DFT results

| formula | symmetry | system | method | mean transverse strain [%] |
|---|---|---|---|---|
| wurtzite aluminium phosphide | P63mc | +1% axial strain in the [11-20] direction | DFT (PBEsol) | -0.266 |
| TiZrBa2O6 | P4/mmm | +2% axial strain in the [110] direction | DFT (PBEsol) | -0.447 |
| Bi2Mg2Ca | P-3m1 | +3% axial strain in the [0001] direction | r2SCAN meta-GGA | -0.529 |
| Ga5Al2P2As5 | R3m | -1.5% uniaxial strain along [1-100] | DFT (PBE) | 0.348 |
| ZnMgSSe | P3m1 | +0.8% axial strain in the [0001] direction | DFT (PBEsol) | -0.228 |
| Zr3HfCN3 | R3m | +1.5% axial strain in the [1-100] direction | r2SCAN meta-GGA | -0.368 |
| CdTl2GeTe4 | I-42m | -1% axial strain in the [001] direction | DFT (PBEsol) | 0.320 |
| Hg | P6/mmm | +0.8% uniaxial strain along [0001] | r2SCAN meta-GGA | -0.193 |
| Ge4TeSe3 | R3m | +1.2% uniaxial strain along [0001] | DFT (PBEsol) | -0.252 |
| MgCdZnO3 | P3m1 | +1.5% uniaxial strain along [1-100] | DFT (PBE) | -0.444 |
| ZrTiVN3 | P3m1 | -0.8% uniaxial strain along [1-100] | r2SCAN meta-GGA | 0.210 |
| Al2YLaO6 | R32 | -2.4% axial strain in the [0001] direction | DFT (PBE) | 0.444 |
| AlMo2Zr3N6 | P3m1 | +3% axial strain in the [0001] direction | DFT (PBEsol) | -0.729 |
| CaSrO2 | R-3m | +2.4% axial strain in the [0001] direction | DFT (PBE) | -0.504 |
| Ga2In2SSe3 | P3m1 | +0.5% axial strain in the [1-100] direction | PBE+D3(BJ) | -0.130 |
| Sr5Bi3 | P63/mcm | +1.5% uniaxial strain along [11-20] | DFT (PBEsol) | -0.352 |
| ZrTi4Nb3N8 | R3m | +1% uniaxial strain along [0001] | DFT-LDA | -0.318 |
| Co9WTa2 | R3m | +1.5% axial strain in the [11-20] direction | DFT (PBEsol) | -0.403 |
| In2BAs3 | P3m1 | +0.5% axial strain in the [0001] direction | DFT (PBEsol) | -0.148 |
| HgCdS2 | P3m1 | -2% axial strain in the [0001] direction | DFT (PBEsol) | 0.648 |
| MnFePd3Ni3 | P-4m2 | -0.5% uniaxial strain along [110] | DFT (PBE) | 0.143 |
| AlNb3C2 | P63/mmc | -1% axial strain in the [0001] direction | DFT (PBEsol) | 0.268 |
| SnAu5 | R32 | -3% axial strain in the [1-100] direction | DFT (PBE) | 1.270 |
| GaAl5N6 | P31m | -1.5% axial strain in the [0001] direction | DFT (PBEsol) | 0.324 |
| NbTiSr2O6 | P4/mmm | +1.6% axial strain in the [001] direction | DFT (PBEsol) | -0.301 |
| beta-quartz silicon dioxide | - | -0.5% axial strain in the [0001] direction | r2SCAN meta-GGA | 0.208 |
| PtK2C2 | P-3m1 | +2% axial strain in the [11-20] direction | r2SCAN meta-GGA | -0.523 |
| In3GaO6 | R3 | -1.2% uniaxial strain along [0001] | DFT (PBE) | 0.292 |
| NiCo2Si6 | I4/mmm | +1% axial strain in the [110] direction | DFT (PBE) | -0.373 |
| selenium | P3121 | -1% axial strain in the [0001] direction | PBE+D3(BJ) | 0.611 |
| 8H-silicon carbide | - | -0.5% axial strain in the [1-100] direction | DFT (PBE) | 0.072 |
| TaCr3CN3 | P3m1 | +0.8% axial strain in the [0001] direction | DFT (PBEsol) | -0.205 |